Computed values

- rock-salt AlN with 18.8% Zr substitution and 6.25% compensating cation vacancies (both per cation site), stress-free, one quasi-random Al36Zr9N48 cell: HSE06 on r²SCAN+rVV10 geometries (remark: the same calculation in r2SCAN+rVV10 missed its lab check) energy relative to the wurtzite phase 174.8 meV per formula unit
- 3-hexyne adsorbed on dried amorphous SiO2, with strained, exposed Si and 1.4 free OH per nm², coverage 0.69 per nm², intact: rev-vdW-DF2//r²SCAN+rVV10 (remark: the same calculation in r2SCAN+rVV10 missed its lab check; one small patch, and a learned potential made the glass; the surface is metastable, as it has a lower form; at best metastable, as a reacted form is lower in r2SCAN+rVV10) adsorption energy (negative if bound) -0.79 eV
- amorphous InGaZnO4, O atom (neighbours Ga at 1.98 Å (which has 4 O), In at 2.13 Å (5 O), Zn at 2.16 Å (5 O), In at 2.20 Å (5 O); 2.27 Å from the defect) at an O vacancy (charge +2; the missing O was bonded to 1 In, 2 Ga and 1 Zn; nearest metals Ga at 2.3 Å, In at 2.4 Å, Ga at 2.5 Å, Ga at 2.8 Å and Zn at 2.9 Å): LAK on r²SCAN geometries (remark: such values missed their lab check; a learned potential made the glass) ¹⁷O quadrupole coupling constant (C_Q) 3.20 MHz, EFG asymmetry parameter η 0.04
- adsorbed SiOC(CH3)(CHC(CH3)(O)) on NiSi(111) with Ni/Si termination: rev-vdW-DF2 (remark: the surface itself rearranges) shortest C–Si bond length between adsorbate and surface 1.98 Å, shortest O–Si bond length between adsorbate and surface 1.68 Å, minimum Si-Si bond length between adsorbate and surface 2.31 Å, shortest Si–Ni bond length between adsorbate and surface 2.52 Å, maximum C–C bond distance in the adsorbate 1.52 Å, d_max(C-O) within the adsorbate 1.46 Å
- amorphous indium gallium zinc oxide with an atomic ratio of In:Ga:Zn = 1:1:2, Zn atom (bonded to 4 O; 3.02 Å from the defect) at an O vacancy holding two H (charge 0; as two H on metals; the missing O was bonded to 1 In and 3 Zn; nearest metals Zn at 1.8 Å, In at 2.1 Å, Zn at 2.1 Å, Zn at 2.6 Å and Zn at 3.5 Å): HSE06 on r²SCAN geometries (remark: such values missed their lab check; a learned potential made the glass) ⁶⁷Zn C_Q -23.8 MHz
- Si dangling bond bonded to two C atoms and one N atom near the interface between nitrided SiO2 and 4H-SiC(11-20), 0.7 Å into the 4H-SiC from interface 1: HSE06 (remark: one site in one model) total spin moment in charge state -1 0.00 μ_B, shortest bond length of the Si atom, to N, charge state -1 1.881 Å, IAO atomic charge of Si for the defect in charge state -1 0.37 e
- Mo(110) (clean surface), ordered monolayer of the alkyne C10H18 (R-C≡CH → RCC* + ½ H2, R = octyl), 4.77 molecules per nm², 1 per cell: r²SCAN+rVV10 on rev-vdW-DF2 geometries (remark: this kind of calculation missed its lab check; such changes were mostly too negative) work function change upon coating -0.94 eV
- beta-Si3N4 [P63/m], B on N's site, on the 2c site with 3 Si neighbours at a mean 1.73 Å: DD-RSH-CAM full width at half maximum of the emission band at room temperature for hole capture at charge -1 0.68 eV
- EtCp* + O* → cyclo[C(CH2CH2)CHCHCHCH]* + OH* on Ru(10-11): RPBE//rev-vdW-DF2 E_a relative to separately adsorbed reactants 1.69 eV
- gas-phase dissociative ionization e⁻ + AlMe2(SiH3) → AlMe(SiH3)⁺ + CH3 + 2 e⁻: ωB97M-V//ωB97X-D3(BJ) (remark: not checked against measurements) thermochemical onset at 0 K 9.59 eV
- Hf0.5Zr0.5O2 (polar orthorhombic Pca2₁) doped with Cr on 6.25% of the cation sublattice and charge-balanced by vacancies on 1.56% of O sites, stress-free, one quasi-random Hf15Zr15Cr2O63 cell, uniform polarization reversal with the polar and spacer layers swapping roles: LDA (remark: not checked against measurements) total energy change on polarization reversal with the dopant configuration frozen 18.3 meV per formula unit, P_s = ΔP/2 along the c axis 49.8 μC cm⁻²
- zinc-blende GaP [F-43m], In on Ga's site, neutral: r2SCAN off-centre shift of indium relative to the lattice site 0.00 Å
- the gas-phase dissociative electron attachment e⁻ + GaCl2(NH3) → GaCl(NH3)⁻ (as loosely held pieces) + Cl: CCSD(T)//ωB97X-D3(BJ) (remark: not checked against measurements) thermochemical onset at 0 K 2.52 eV
- SiH3N(CH3)2* decomposition to N(CH3)2* and SiH3* over the Si-terminated (210) facet of TiSi (lattice parameters ordered b < c < a): optB88-vdW//rev-vdW-DF2 (remark: not checked against measurements) ΔE_rxn (species adsorbed separately) 0.16 eV
- polar orthorhombic (Pca21) HfO2 with Mg on 3.12% of the cation sites and compensating vacancies on 1.56% of the O sites, clamped to the polar phase's (111) plane at +2% biaxial strain, in its own lowest orientation, one quasi-random Hf31MgO63 cell: r2SCAN (remark: not checked against measurements) shortest pseudocubic lattice parameter 5.072 Å, length of the middle pseudocubic axis 5.098 Å, longest edge of the pseudocubic cell 5.295 Å
- a-SiC:H with 42 at.% H (modeled as Si40C44H60), one H2 molecule, at one cell's lowest site, centred 2.74 Å from the nearest atom of the undisturbed glass, closest contact H to H 2.60 Å, at rest: r²SCAN+rVV10 (remark: the glass is a bond-switching model) highest harmonic eigenfrequency of the guest with the glass immobilised 4340 cm-1, harmonic wavenumber ν̃ of the 2nd highest guest mode in a rigid glass matrix 170 cm-1, 3rd highest guest harmonic frequency in the frozen-host approximation 150 cm-1, 4th highest harmonic frequency of the guest (host atoms fixed) 120 cm-1
- Mo replacing a host Nb atom at the 180° domain wall lying in the (11-20) plane of ferroelectric LiNbO3 (R3c), the Y wall, charge +1, defect at (0, 0, 0) of the non-polar parent's rhombohedral cell, one defect per 82 Å² of wall: HSE06 on r²SCAN+rVV10 geometries (remark: not checked against measurements; uncorrected for its images' field, which can attract the wall) domain-wall binding energy of the defect (positive = bound) -0.019 eV, absolute energy difference between the two domains 0.002 eV
- monoclinic hafnium(IV) oxide [P21/c], Si_{Hf}-H_{i}, charge +1, C1 symmetry, local vibrational mode: the 5th highest of 6, mainly a stretch of O-Si: r2SCAN (remark: may lie within the host's longitudinal optical band) fraction of the mode's kinetic energy on one O atom 1.66 Å from the defect Si atom 0.41, proportion of the vibrational mode's kinetic energy localised on the silicon of the defect 0.38, fraction of the mode's kinetic energy on one O atom 1.69 Å from the defect Si atom 0.06, fraction of the mode's kinetic energy on one O atom 1.64 Å from the defect Si atom 0.02
- Re(0001) with 1.0×10¹⁴ cm⁻² Br adsorbed on the terrace, etch step *ReBr + *Br → ReBr2(g) (the Re is an adatom, and takes Br from the terrace), 1.05 nm² cell: rev-vdW-DF2//r²SCAN+rVV10 (remark: not checked against measurements; the open-shell product is less sure) ΔE_rxn (to separated products) 6.52 eV, energy to desorb the gaseous product 6.32 eV
- SiH3Cl adsorbed on bare Ge(100), with buckled dimers (p(2×2)), coverage 0.78 per nm², reacted: split into SiH3 (on Ge) and Cl (on Ge), 1 Si-Cl bond opened: r²SCAN+rVV10 (remark: this method missed its lab check; other products may be lower) reactive adsorption energy relative to the gas-phase molecule (negative = exothermic) -1.51 eV
- reaction RuCl2(CO)(g) + e⁻ → RuCl(CO)⁺(g) + Cl(g) + 2e⁻: r²SCAN-D4//ωB97X-D3(BJ) (remark: not checked against measurements) thermochemical onset at 0 K 12.16 eV
- α-Al2O3 [R-3c], Zn on Al's site, charge +1, spin 1, about C3 symmetry, nucleus: O with 3 Al at 1.90 to 1.99 Å and 1 Zn at 2.08 Å, with the most spin, mean of 3 alike: HSE06 p-orbital spin population in the atom's PAW sphere 0.309 electrons
- gaseous WCl5(NHMe), name: pentachloro(methylamido)tungsten: ωB97X-D3(BJ) maximum bond angle θ(Cl-W-N) 175 deg
- AgMo6Se8 [R-3], r2SCAN structure: HSE06 + Boltzmann transport with a constant mean free path (remark: the same calculation in r2SCAN missed its lab check) ordinary Hall coefficient R_0 at 295 K in a weak field parallel to a (negative for electron-like carriers) 5.67 ×10⁻¹⁰ m³/C, 295 K low-field ordinary Hall coefficient (B along c, electrons negative, holes positive) 1.18 ×10⁻¹⁰ m³/C, ordinary Hall effect (OHE) coefficient averaged over orientations at 295 K (weak field, negative for electrons) 4.17 ×10⁻¹⁰ m³/C